Calculated properties

Compound, Symmetry, System, Theory, Remark, Result
monoclinic HfO2, P21/c, "Si on Hf's site next to W on Hf's site, net spin 1 μB at charge -1 and 2 μB at charge -2, in a metastable form at charge -2", HISS, may be a broken-symmetry spin state; such values missed their lab check, "reorganization energy in charge state -1, from the optimized geometry of charge state -2 1.33 eV; Huang–Rhys factor in charge state -1, starting from the geometry of charge state -2 24; effective harmonic phonon energy of the q = -1 potential energy curve in the -1/-2 configuration coordinate diagram 50 meV; reorganization energy in charge state -2, from the optimized geometry of charge state -1 1.16 eV; Huang–Rhys factor in charge state -2, starting from the geometry of charge state -1 23; effective harmonic phonon energy of the q = -2 potential energy curve in the -1/-2 configuration coordinate diagram 46 meV"
rutile germania, P4_2/mnm, "W_Ge, spin-polarized, total moment 1 μB at charge state +1 and 2 μB at charge state 0", HISS, such values missed their lab check, "reorganization energy in charge state +1, from the optimized geometry of charge state 0 0.94 eV; Huang–Rhys factor in charge state +1, starting from the geometry of charge state 0 11; effective harmonic phonon energy of the q = +1 potential energy curve in the +1/0 configuration coordinate diagram 82 meV; reorganization energy in charge state 0, from the optimized geometry of charge state +1 0.93 eV; Huang–Rhys factor in charge state 0, starting from the geometry of charge state +1 11; effective harmonic phonon energy of the q = 0 potential energy curve in the +1/0 configuration coordinate diagram 81 meV"
alpha-gallium nitride, -, "V_Ga-O_N pair, spin-polarized, total moment 1 μB at charge state -1 and 0 μB at charge state -2", HSE06, such values missed their lab check, "reorganization energy in charge state -1, from the optimized geometry of charge state -2 0.56 eV; Huang–Rhys factor in charge state -1, starting from the geometry of charge state -2 13; effective harmonic phonon energy of the q = -1 potential energy curve in the -1/-2 configuration coordinate diagram 36 meV; reorganization energy in charge state -2, from the optimized geometry of charge state -1 0.66 eV; Huang–Rhys factor in charge state -2, starting from the geometry of charge state -1 15; effective harmonic phonon energy of the q = -2 potential energy curve in the -1/-2 configuration coordinate diagram 40 meV"
hafnon (hafnium silicate), -, "Sn_Hf, spin-polarized, total moment 1 μB at charge state +1 and 0 μB at charge state 0", DD-r²SCAN, from an extrapolated curve; such values missed their lab check, "reorganization energy in charge state +1, from the optimized geometry of charge state 0 1.48 eV; Huang–Rhys factor in charge state +1, starting from the geometry of charge state 0 43"
zinc-blende GaP, F-43m, "Ir on Ga's site, net spin 3 μB at charge -1 and 2 μB at charge -2", HSE06, the spin is unsure; such values missed their lab check, "reorganization energy in charge state -1, from the optimized geometry of charge state -2 0.21 eV; Huang–Rhys factor in charge state -1, starting from the geometry of charge state -2 13; effective harmonic phonon energy of the q = -1 potential energy curve in the -1/-2 configuration coordinate diagram 15 meV; reorganization energy in charge state -2, from the optimized geometry of charge state -1 0.20 eV; Huang–Rhys factor in charge state -2, starting from the geometry of charge state -1 13; effective harmonic phonon energy of the q = -2 potential energy curve in the -1/-2 configuration coordinate diagram 14 meV"
boron nitride, F-43m, "C_N, spin-polarized, total moment 0 μB at charge state +1 and 1 μB at charge state 0", r2SCAN, one charge would lose its carrier to a band; from an extrapolated curve; such values missed their lab check, "reorganization energy in charge state +1, from the optimized geometry of charge state 0 0.24 eV; Huang–Rhys factor in charge state +1, starting from the geometry of charge state 0 2.4"
zinc-blende GaAs, F-43m, "interstitial N, net spin 1 μB at charge 0 and 0 μB at charge -1", HSE06, such values missed their lab check, "reorganization energy in charge state 0, from the optimized geometry of charge state -1 0.38 eV; Huang–Rhys factor in charge state 0, starting from the geometry of charge state -1 40; effective harmonic phonon energy of the q = 0 potential energy curve in the 0/-1 configuration coordinate diagram 9 meV; reorganization energy in charge state -1, from the optimized geometry of charge state 0 0.45 eV; Huang–Rhys factor in charge state -1, starting from the geometry of charge state 0 27; effective harmonic phonon energy of the q = -1 potential energy curve in the 0/-1 configuration coordinate diagram 17 meV"
monoclinic zirconium dioxide, P2_1/c, "Se_O, O site in a shell of 3 Zr, mean radius 2.09 Å, charge states 0 and -1 with net moments of 0 μB and 1 μB respectively", HSE06, such values missed their lab check, "reorganization energy in charge state 0, from the optimized geometry of charge state -1 0.83 eV; Huang–Rhys factor in charge state 0, starting from the geometry of charge state -1 18; effective harmonic phonon energy of the q = 0 potential energy curve in the 0/-1 configuration coordinate diagram 39 meV; effective harmonic phonon energy of the q = -1 potential energy curve in the 0/-1 configuration coordinate diagram 34 meV"